First-principles data

Task: estimate the RPBE//r2SCAN+rVV10 result for hydroxylated cubic bixbyite In2O3(111) (initial bridging OH density 3.4 nm⁻²) at an adsorbed HF coverage of 4.5 nm⁻² (surface area of 1.78 nm² per cell) (remark: a rebuilt layer, which a real surface needn't reach).
Answer: surface-modification-induced change in vacuum level relative to the electrostatic potential at the slab center 1.20 eV

Task: estimate the rev-vdW-DF2//r2SCAN+rVV10 result for H-terminated Si0.5Ge0.5(100)-(2×1) (one H per dimer atom) after adsorption of 1.6 O atoms/nm² (surface area of 1.23 nm² per cell) (remark: a rebuilt layer, which a real surface needn't reach; one random arrangement of the alloy; r2SCAN+rVV10 missed its lab check on level shifts).
Answer: surface-modification-induced change in vacuum level relative to the electrostatic potential at the slab center 0.05 eV

Q: What does RPBE//r2SCAN+rVV10 give for monoclinic HfO2 with 3.1 S-for-O substitutions per nm² on its originally clean (-111) facet (surface area of 1.31 nm² per cell)?
A: The surface-modification-induced change in vacuum level relative to the electrostatic potential at the slab center is 0.91 eV.

Task: estimate the rev-vdW-DF2//r2SCAN+rVV10 result for restructured amorphous InGaZnO4 bearing OH groups, of which 5.2 per nm² have been replaced with bromine (surface area of 1.16 nm² per cell) (remark: a rebuilt layer, which a real surface needn't reach; one patch of a glass that a learned potential made).
Answer: surface-modification-induced change in vacuum level relative to the electrostatic potential at the slab center 0.92 eV

Q: What does r2SCAN+rVV10 give for Si(111) terminated with 1 ML Cl (one per top Si atom) and carrying an extra 1.7 Cl/nm² (surface area of 1.15 nm² per cell) (remark: a rebuilt layer, which a real surface needn't reach; this method missed its lab check on level shifts)?
A: The surface-modification-induced change in vacuum level relative to the electrostatic potential at the slab center is 0.19 eV.

Q: What does HSE06//r2SCAN+rVV10 give for hydroxylated m-ZrO2(-111) [4.5 bridging OH nm⁻², 4.5 OH nm⁻² → Cl] (surface area of 1.33 nm² per cell)?
A: The surface-modification-induced change in vacuum level relative to the electrostatic potential at the slab center is 1.60 eV.

Q: What does RPBE//r2SCAN+rVV10 give for the initially clean (10-10) facet of wurtzite-phase ZnO with HBr adsorbed to an areal density of 1.5 × 10¹⁴ cm⁻² (surface area of 1.34 nm² per cell)?
A: The surface-modification-induced change in vacuum level relative to the electrostatic potential at the slab center is 0.21 eV.

Task: estimate the rev-vdW-DF2//r2SCAN+rVV10 result for fluorinated α-Al2O3(0001), with 15.3 bridging F per nm², after replacing 0.7 O per nm² by 2 F each (surface area of 1.37 nm² per cell) (remark: a rebuilt layer, which a real surface needn't reach).
Answer: surface-modification-induced change in vacuum level relative to the electrostatic potential at the slab center -0.01 eV